Simulation summary

r2SCAN+rVV10 run on AuBa₈N₂ [C2/m] finished: C44 = 4.8 GPa, C55 = 5.1 GPa, C66 = 5.1 GPa, C15 = 0.5 GPa, C25 = 1.1 GPa, C35 = 2.0 GPa
DFT (r2SCAN) run on Sc4TaN5 [Immm] finished: Bader partial charge averaged over Sc sites = 1.83 e, Bader partial charge averaged over Ta sites = 2.16 e, Bader partial charge averaged over N sites = -1.89 e
DFT (r2SCAN) run on BiZr₂Sc₂As [I4mm] finished: formation enthalpy = -0.79 eV/atom
DFT (r2SCAN) run on Pd₄Y₅Si₆ [Immm] finished: Drude plasma energy ħΩ_p = 2.26 eV, r.m.s. Fermi speed = 3.69 ×10⁵ m/s, interconnect figure of merit ρλ = 40.5 ×10⁻¹⁶ Ω m², lowest free-carrier plasma energy = 1.51 eV, ħω_p (max) = 2.94 eV, figure of merit ρλ along the optimal transport axis = 28.4 ×10⁻¹⁶ Ω m²